With r²SCAN+U, we obtain for Ac2IrMnO8 (P-1) an average Bader volume of Mn of 6.7 Å3, an average Bader volume of Ac of 21.9 Å3, an average Bader volume of Ir of 11.4 Å3 and an average Bader volume of O of 14.1 Å3.
With r2SCAN meta-GGA, we obtain for AuGa2InLa (Imm2) an indium 5s occupation number per atom of 1.0, an occupied In 5s band center relative to the Fermi level of -6.07 eV, an indium 5p occupation number per atom of 2.1, an occupied In 5p band center relative to the Fermi level of -3.50 eV, a gallium 4s occupation number per atom of 1.1 and an occupied Ga 4s band center relative to the Fermi level of -6.48 eV.
Calculations on C2H8Cl6CuNZr (P2_1/c) with r²SCAN+rVV10 yield a N–H nearest-neighbor distance of 1.03 angstrom, a H–C nearest-neighbor distance of 1.09 angstrom, a Cu–Cl nearest-neighbor distance of 2.24 angstrom, a H–Cl nearest-neighbor distance of 2.40 angstrom and a Zr–Cl nearest-neighbor distance of 2.40 angstrom.
Calculations on Cs2KWF6 (R-3m) with r²SCAN+U yield a m_e* (DOS) of 0.31 m_0, a conduction-band effective DOS at 300 K of 4.2e+18 cm^-3, an energy of the next same-spin conduction band above the lowest conduction band of 1.27 eV, an energy offset to the CBM of the other spin channel of 0.26 eV, a hole density-of-states effective mass of 18 m_0 and an effective density of states for holes at T = 300 K of 1.8e+21 cm^-3.
Calculations on AgF6Rh (P-1) with r2SCAN meta-GGA yield a width of the fully spin-polarized energy window below the VBM of 0.32 eV and an E_CBM(opposite spin) − E_CBM of 2.11 eV.
With r2SCAN meta-GGA, we obtain for Am6O12Pu (R-3) an average volume per atom of 15.0 Å3/atom.
Calculations on stannite-type Cu2GeMnTe4 with r²SCAN+rVV10 yield a copper 3d occupation number per atom of 9.8, a DOS-weighted average of E − E_VBM over occupied Cu 3d states of -2.43 eV, a manganese 3d occupation number per atom of 5.4, a DOS-weighted average of E − E_VBM over occupied Mn 3d states of -3.64 eV, a germanium 4s occupation number per atom of 1.5 and a DOS-weighted average of E − E_VBM over occupied Ge 4s states of -9.68 eV.
With HSE06 hybrid DFT, we obtain for ErK2Te4Y (P2/m) (remark: 4f levels left out) a computed smallest valence-to-conduction band separation at the same k-point of 1.96 eV, a computed band gap in the presence of spin-orbit coupling of 1.65 eV and a computed minimum direct band gap with spin-orbit coupling of 1.66 eV.
Calculations on Cu6Se8TaV (P-4m2) with GW (G0W0@r²SCAN) yield a quasiparticle renormalization factor Z at the VBM of 0.72, a renormalisation factor Z at the conduction-band minimum of 0.68 and a computed band gap in the presence of spin-orbit coupling of 1.63 eV.
With r2SCAN meta-GGA, we obtain for Au3CoSn6 (P2_1/c) a tin 5p occupation number per atom of 2.6 and an occupied Sn 5p band center relative to the Fermi level of -3.45 eV.
Calculations on CsCdNpSe3 (Cmcm) with r²SCAN+rVV10 yield an absolute local spin moment on Np including SOC of 3.63 μ_B and a total spin mag. moment incl. SO coupling of 3.88 μB per formula unit.
Calculations on LaAs2 (Cmce) with r²SCAN+rVV10 yield an ε_2 at 0.5 eV excluding the intraband (Drude) term of 31, an ε_2 at 0.75 eV excluding the intraband (Drude) term of 23, an ε_2 at 1 eV excluding the intraband (Drude) term of 13, an ε_2 at 1.25 eV excluding the intraband (Drude) term of 8.2, an ε_2 at 1.5 eV excluding the intraband (Drude) term of 6.8 and an ε_2 at 2 eV excluding the intraband (Drude) term of 8.7.